Calculated properties

crystal, case, method, remark, quadrupole coupling C_Q of ¹⁷O [MHz]
InGaZnO4 in the amorphous state, "O atom (bonded to 1 In, 1 Ga and 2 Zn at 1.82 to 2.20 Å), non-defective cell, melt-quench realization 7", r2SCAN with semicore states, such values missed their lab check; a learned potential made the glass, 3.22